First-principles data

crystal	case	theory	remark	ΔφBn on switching P from pointing toward the electrode to pointing away from it [eV]
short-circuited metal-ferroelectric-metal capacitor with (001)-oriented Pca21 Hf0.5Zr0.5O2 and HfN(110) electrodes	8 cation layers, ordered alloy, rock-salt HfN strained to match the film, abrupt interfaces, single domain, polarization referenced to cubic fluorite	r2SCAN+rVV10	this method missed its lab check; the electrode is strained by up to 5.1%; electrons in the film probably pin an interface's barrier; includes any change in the interface's bonding	0.57
wurtzite-structured AlN(0001) thin film with ruthenium (0001) top and bottom electrodes shorted together	8 cation planes thick, hcp Ru strained to fit the film, abrupt single-domain model, with 1/3 N removed for each outermost cation at its top interface, at the bottom electrode	PBEsol on r2SCAN+rVV10 geometries	the same calculation in r2SCAN+rVV10 missed its lab check; a band edge may be pinned at the Fermi level; includes any change in the interface's bonding	-0.25
wurtzite Ga0.67Sc0.33N(0001) film sandwiched between N-terminated VN(111) electrodes under short-circuit conditions	ferroelectric: 8 cation layers, single domain, ordering: zigzag minority-cation chains, electrodes: rock-salt VN strained to the ferroelectric, interfaces: abrupt	PBEsol with a finer k-mesh on r2SCAN+rVV10 geometries	the same calculation in r2SCAN+rVV10 missed its lab check; an electrode reconstructed; includes any change in the interface's bonding	0.34
wurtzite-structured Al0.86Sc0.14N(0001) thin film with titanium (0001) top and bottom electrodes shorted together	single-domain film of 8 cation layers, zigzag-chain ordering of the minority cation, hcp Ti coherently strained to the film	RPBE on r2SCAN+rVV10 geometries	the same calculation in r2SCAN+rVV10 missed its lab check; an interface reacted; includes any change in the interface's bonding	-1.03